First-principles data

rev-vdW-DF2 predicts that a single W-for-Ti substitution 1.3 Å deep in the Si-terminated C49-TiSi$_2$(021) slab (axes labelled so that a < c < b) (remark: the real surface would probably be partly covered by its own adatoms) has a height h of W above the top atoms of the bare surface of -1.42 Å, a displacement Δr of W from its nominal lattice site of 0.14 Å, a W–Si NN distance of 2.51 Å, a W–Ti NN distance of 3.20 Å, an AIM atomic charge q_W of 0.17 e and a max. host atom displacement of 0.14 Å.